GeSi3C3Sn (space group P3m1); WC; density of electronic states g(E) within roughly 0.4 eV on either side of the Fermi level 0.129 states/eV per atom
tetragonal MgHf2Zr (space group P4mm), In atom occupying a Mg lattice site, 1 out of 9; HSE12; density of electronic states g(E) within roughly 0.4 eV on either side of the Fermi level 0.666 states/eV per atom
ScHfMn4 (space group F-43m); DFT (r2SCAN); density of electronic states g(E) within roughly 0.4 eV on either side of the Fermi level 0.864 states/eV per atom; spin polarization near the Fermi level 27.45 %; highest spin magnetic moment among all atomic sites 1.188 Bohr magnetons
orthorhombic TiV3In2 (space group Amm2); AM05; density of electronic states g(E) within roughly 0.4 eV on either side of the Fermi level 1.143 states/eV per atom
orthorhombic Ba2Pt3Ga (space group Pmm2), Si atom occupying a Ga lattice site, 1 out of 4; r2SCAN+SOC; density of electronic states g(E) within roughly 0.4 eV on either side of the Fermi level 0.481 states/eV per atom
B2 TiRu, Au atom occupying a Ti lattice site, 1 out of 16; hybrid DFT (HSE06); density of electronic states g(E) within roughly 0.4 eV on either side of the Fermi level 0.276 states/eV per atom
orthorhombic Zr4Ni7PdSb4 (space group Cmc21), distant dopant pair; DFT (r2SCAN); density of electronic states g(E) within roughly 0.4 eV on either side of the Fermi level 0.576 states/eV per atom; energy of the pair relative to the two isolated defects -0.046 eV
tetragonal Ti4O5 (space group I4/m); r2SCAN+rVV10; density of electronic states g(E) within roughly 0.4 eV on either side of the Fermi level 0.475 states/eV per atom
tetragonal VMoPt14 (space group P4/mmm), neutral vanadium-on-Pt antisite defect (site 5 of 5), 32-atom host supercell; DFT (r2SCAN); density of electronic states g(E) within roughly 0.4 eV on either side of the Fermi level 0.895 states/eV per atom; spin polarization near the Fermi level 19.57 %; total magnetization of the cell 3.571 Bohr magnetons; highest spin magnetic moment among all atomic sites 1.579 Bohr magnetons
D022 vanadium trialuminide (space group I4/mmm), Sc atom occupying an Al lattice site (site 1 of 2), 1 out of 27; DFT (r2SCAN) (remark: doubtful: the average over energy may be far from the value at the Fermi level itself, and can even change the other way); density of electronic states g(E) within roughly 0.4 eV on either side of the Fermi level 0.305 states/eV per atom
orthorhombic Sr5MgZn2 (space group Fmmm), neutral Mg-on-Zn antisite defect, 32-atom host supercell; DFT (LDA); density of electronic states g(E) within roughly 0.4 eV on either side of the Fermi level 1.147 states/eV per atom
orthorhombic Rh3Co4Ti (space group Pmm2); DFT-PBEsol; density of electronic states g(E) within roughly 0.4 eV on either side of the Fermi level 1.190 states/eV per atom; spin polarization near the Fermi level -9.37 %; highest spin magnetic moment among all atomic sites 1.720 Bohr magnetons
cubic Hf3Zn3N (space group Fd-3m), Co atom occupying a Zn lattice site (12-fold site), 1 out of 12; vdW-DF-cx; density of electronic states g(E) within roughly 0.4 eV on either side of the Fermi level 0.581 states/eV per atom
orthorhombic AuSn4Sb3 (space group Pmn21), Ga atom occupying a Sn lattice site (site 1 of 3), 1 out of 16; r2SCAN+SOC; density of electronic states g(E) within roughly 0.4 eV on either side of the Fermi level 0.190 states/eV per atom
orthorhombic Ba2Ga3Sn (space group Pmm2), Zn atom occupying a Sn lattice site, 1 out of 4; hybrid DFT (HSE06); density of electronic states g(E) within roughly 0.4 eV on either side of the Fermi level 0.413 states/eV per atom
β-Hg (space group I4/mmm), neutral Hg interstitial, 32-atom cell; hybrid DFT (HSE06) (remark: doubtful); density of electronic states g(E) within roughly 0.4 eV on either side of the Fermi level 0.228 states/eV per atom
tetragonal Sc4Ge2O (space group I4/mmm), Al atom occupying a Ge lattice site, 1 out of 10; HSE12s (remark: doubtful: the cells may differ in a second way, such as a distortion that only some of them made, so their differences needn't come from the stated change); density of electronic states g(E) within roughly 0.4 eV on either side of the Fermi level 0.629 states/eV per atom
cubic Pt3In8Ga (space group Pm-3m), neutral In-on-Pt antisite defect, 24-atom host supercell; rSCAN; density of electronic states g(E) within roughly 0.4 eV on either side of the Fermi level 0.294 states/eV per atom
monoclinic Pd5In6 (space group C2/m), Ag atom occupying a Pd lattice site (site 3 of 3), 1 out of 15; DFT (r2SCAN); density of electronic states g(E) within roughly 0.4 eV on either side of the Fermi level 0.309 states/eV per atom
orthorhombic Nb6AgHg3 (space group Amm2); DFT (r2SCAN); density of electronic states g(E) within roughly 0.4 eV on either side of the Fermi level 0.568 states/eV per atom; shear modulus (VRH average) 47.10 GPa; modulus of elasticity (Hill average) 126.3 GPa; energy of mixing ΔE_mix (reference states: Nb3Ag2 and Nb3Hg2, both in space group I4/mmm) -13.74 meV per atom; ν_VRH 0.341; polycrystalline longitudinal sound velocity 4.177 km/s
trigonal Pd2In3 (space group P-3m1), Pt atom occupying a Pd lattice site, 1 out of 12; DFT (r2SCAN); density of electronic states g(E) within roughly 0.4 eV on either side of the Fermi level 0.261 states/eV per atom
orthorhombic Fe6PdNi5 (space group Cmmm), neutral Fe vacancy defect (next to 4 Fe, 6 Ni and 2 Pd), 36-atom host supercell; DFT-PBEsol; density of electronic states g(E) within roughly 0.4 eV on either side of the Fermi level 0.865 states/eV per atom; spin polarization near the Fermi level -36.01 %; highest spin magnetic moment among all atomic sites 2.767 Bohr magnetons
tetragonal Ni9Ge2As (space group P4/mmm), neutral Ge-on-Ni antisite defect (site 4 of 4), 48-atom host supercell; hybrid DFT (HSE06); density of electronic states g(E) within roughly 0.4 eV on either side of the Fermi level 0.407 states/eV per atom
PtV2Se6 (space group C2/m); HSE06+D3(BJ); density of electronic states g(E) within roughly 0.4 eV on either side of the Fermi level 0.303 states/eV per atom; spin polarization near the Fermi level 43.30 %; highest spin magnetic moment among all atomic sites 1.571 Bohr magnetons
tetragonal ZrNi2Si2 (space group I4/mmm), Ge atom occupying a Ni lattice site, 1 out of 10; DFT-PBEsol; density of electronic states g(E) within roughly 0.4 eV on either side of the Fermi level 0.451 states/eV per atom
tetragonal Ni5InTe (space group P4/mmm); r2SCAN+SOC; density of electronic states g(E) within roughly 0.4 eV on either side of the Fermi level 0.595 states/eV per atom
tetragonal Co2Al3 (space group I4/mmm); DFT (LDA); density of electronic states g(E) within roughly 0.4 eV on either side of the Fermi level 0.458 states/eV per atom; spin polarization near the Fermi level 1.94 %; highest spin magnetic moment among all atomic sites 0.568 Bohr magnetons
tetragonal CoPd5As (space group P4/mmm), neutral Pd-on-As antisite defect, 28-atom host supercell; DFT (r2SCAN); density of electronic states g(E) within roughly 0.4 eV on either side of the Fermi level 0.633 states/eV per atom; total magnetization of the cell 0.000 Bohr magnetons; highest spin magnetic moment among all atomic sites 2.412 Bohr magnetons
hexagonal ordered NbSe1.5Te0.5 (space group P-6m2), As atom occupying a Te lattice site, 1 out of 6; r2SCAN+D3(BJ); density of electronic states g(E) within roughly 0.4 eV on either side of the Fermi level 0.747 states/eV per atom
A15 Mo3Ir, Hf atom occupying a Mo lattice site, doped with 16.7% hafnium; DFT (LDA); density of electronic states g(E) within roughly 0.4 eV on either side of the Fermi level 1.015 states/eV per atom
orthorhombic ordered BaCu2Sn0.5Ge1.5 (space group C222), Sb atom occupying a Ge lattice site (4-fold site), 1 out of 9; DFT-PBEsol; density of electronic states g(E) within roughly 0.4 eV on either side of the Fermi level 0.504 states/eV per atom
tetragonal Sr2MnRh4Sb3 (space group P-4m2), Bi atom occupying a Sb lattice site (4-fold site), doped with 16.7% bismuth; DFT-PBEsol (remark: not the ground state); density of electronic states g(E) within roughly 0.4 eV on either side of the Fermi level 0.660 states/eV per atom; spin polarization near the Fermi level -5.04 %; total magnetization of the cell 7.96 Bohr magnetons; highest spin magnetic moment among all atomic sites 3.824 Bohr magnetons